1. amorphous In-Zn-O with In:Zn = 1:2, O atom (of a hydroxyl; neighbours Zn at 2.07 Å (which has 4 O), In at 2.17 Å (5 O), Zn at 2.21 Å (4 O); H at 0.974 Å; 0.97 Å from the defect) at an O vacancy holding two H (charge +2; as one H on metal and a hydroxyl; the missing O was bonded to 2 In and 2 Zn; nearest metals In at 2.1 Å, Zn at 2.1 Å, Zn at 2.4 Å, In at 2.8 Å and Zn at 3.0 Å): HSE06 ΔSCF on r2SCAN geometries (remark: a learned potential made the glass; without the cell's charged background, about 0.2 eV higher per unit of positive charge) O 1s core-level binding energy shift relative to the O average in the defect-free film 1.86 eV
2. hydroxylated monoclinic HfO2(001), with 7.6 bridging OH per nm², O atom (in MoO2; bonded to Mo, and to Hf of the surface) of the adsorbed product of the step O-H* + O-MoO2Cl* → (O)2MoO2* + HCl (earlier: MoO2Cl2 binds at O-H and loses Cl as HCl), coverage 0.95 per nm²: PBEsol ΔSCF on r2SCAN+rVV10 geometries (remark: not checked against measurements; the product may have lower forms) O 1s XPS chemical shift referenced to the O atom bonded to Mo in the free MoO2Cl2 molecule -2.75 eV